Computed values

When the reaction H2* → 2 H* on Ru(0001) precovered with 1.9 PhEt per nm² (1.59 nm² cell, PhEt: ethylbenzene) is calculated with harmonic transition-state theory on RPBE//rev-vdW-DF2 (remark: an adsorbed state may be short-lived), the log10 of the forward rate constant in s⁻¹ (200 °C) is 10.6, the log10 of the forward rate constant in s⁻¹ (300 °C) is 11.0 and the log10 of the forward rate constant in s⁻¹ (400 °C) is 11.3.
When an O atom (bonded to 2 In, 1 Ga and 1 Zn; to 1 In and 3 Zn without the defect; 3.54 Å from the defect) at interstitial H (charge -1; as a hydroxyl; nearest metals Ga at 2.3 Å, In at 2.7 Å, In at 2.7 Å, Zn at 3.1 Å and In at 3.2 Å) in amorphous In-Ga-Zn oxide (In:Ga:Zn = 3:1:2) is calculated with r²SCAN (remark: not checked against measurements; a learned potential made the glass; metals trap two of the electrons, and in HSE06 such forms are almost never as stable as charge +1; includes a lasting rearrangement of the glass; without the cell's charged background, about 0.2 eV higher per unit of positive charge; with the core hole its sign may differ), the initial-state O 1s binding-energy shift (relative to its element's mean in the defect-free film) is 0.35 eV and the initial-state O 1s binding-energy shift (relative to the same atom without the defect) is 0.48 eV.
When the gas-phase reaction B(OiPr)3 → BH(OiPr)2 + Me2CO is calculated with CCSD(T)//PBE0-D3(BJ) (remark: not checked against measurements), the activation enthalpy at 298 K (one step) is 280.8 kJ/mol.
When an O atom (bonded to 4 In; 3.28 Å from the defect) at an O vacancy (charge +2; the missing O was bonded to 3 In and 1 Ga; nearest metals Ga at 2.1 Å, In at 2.4 Å, In at 2.6 Å, Ga at 3.2 Å and In at 3.3 Å) in amorphous oxide of In and Ga in the atomic ratio 2:1 is calculated with r²SCAN (remark: such values missed their lab check; a learned potential made the glass), the quadrupole coupling C_Q of ¹⁷O is 3.23 MHz and the field-gradient asymmetry η is 0.83.
When Ti-doped polar orthorhombic ZrO2 (Pca2₁) with Ti on 6.25% of cation sites (coherent with the (001) plane of the polar phase at 0% biaxial strain, in its own most stable orientation, one SQS supercell (Zr30Ti2O64)) is calculated with DFT-LDA (remark: not checked against measurements), the energy relative to the polar Pca21 film is 0.0 meV per formula unit.
We ran unimolecular rate theory on PBE0-D3(BJ) on gaseous CH3CH2CHCH2 (10 Pa mixed with 100 Pa of N2) (remark: the same calculation in ωB97M-V missed its lab check on main-group rates; faster routes may be missing) and found that its log10 of an upper bound on the total one-step unimolecular decomposition rate in s⁻¹ (100 °C) is -23.8, its log10 of an upper bound on the total one-step unimolecular decomposition rate in s⁻¹ (200 °C) is -14.9, its log10 of an upper bound on the total one-step unimolecular decomposition rate in s⁻¹ (300 °C) is -9.0, its log10 of an upper bound on the total one-step unimolecular decomposition rate in s⁻¹ (400 °C) is -5.0 and its temperature at which an upper bound on the total one-step unimolecular decomposition rate reaches 0.01 s⁻¹ is 500 °C.
When Ti on Sn's site in rutile SnO2 (P42/mnm) (charge +1, spin 1/2, about C2v symmetry, nucleus: Sn with 6 O at 2.05 to 2.10 Å, 4.76 Å from the atom with the most spin) is calculated with r2SCAN on HSE06 geometries, the net spin on the atom (in its Voronoi cell) is -0.001 electrons.
When SiH2(NHtBu)2 adsorbed on amorphous SiO2 with 4.1 OH per nm² (molecular adsorbate, areal density 0.69 nm⁻²) is calculated with RPBE-D3//r2SCAN+rVV10 (remark: the same calculation in r2SCAN+rVV10 missed its lab check; one small patch, and a learned potential made the glass; the surface is metastable, as it has a lower form), the adsorption energy (negative if bound) is -1.22 eV.
We ran rev-vdW-DF2//r2SCAN+rVV10 on an inhibitor layer of trimethoxy(propyl)silane (bound by Si(nPr)(OMe)3 → SiC5H13O2* + CH2O* + ½ H2) on clean W(110) (surface cell area 1.48 nm²) (remark: r2SCAN+rVV10 missed its lab check on layers' densities and losses) and found that its reaction energy per added molecule (from 0 to 0.7 per nm²) is -2.58 eV and its reaction energy per added molecule (from 0.7 to 1.3 per nm²) is -2.39 eV.
When Pt5P2 (No. 15) (r²SCAN geometry, b < c < a setting) is calculated with PBEsol + Boltzmann transport with a constant mean free path (remark: not checked against measurements), the transverse orbital magnetoresistance Δρ/ρ (averaged over three axes, with field times mean free path at 100 T nm) is 4.4 %, the transverse orbital magnetoresistance Δρ/ρ (averaged over three axes, with field times mean free path at 1000 T nm) is 92 %, the longitudinal orbital magnetoresistance Δρ/ρ (averaged over three axes, with field times mean free path at 100 T nm) is 1.8 % and the longitudinal orbital magnetoresistance Δρ/ρ (averaged over three axes, with field times mean free path at 1000 T nm) is 32 %.
When C54 titanium digermanide (upper face (100), I parallel to the (100) plane and ⊥ [011], single grain, diffuse surfaces (p = 0), lattice axes ordered a < b < c) is calculated with r2SCAN + a Boltzmann size-effect model (remark: not checked against measurements; its bulk resistivity comes from a calculation that missed its lab check), the thin-film resistivity at 295 K (5 nm thick) is 31.5 μΩ cm, the thin-film resistivity at 295 K (10 nm thick) is 22.8 μΩ cm and the thin-film resistivity at 295 K (20 nm thick) is 18.3 μΩ cm.
When the electron-impact fragmentation of ClNO gas into the cation NO⁺ and the atomic anion Cl⁻ is calculated with CCSD(T)//ωB97X-D3(BJ) (remark: not checked against measurements), the thermochemical threshold energy at 0 K is 7.21 eV.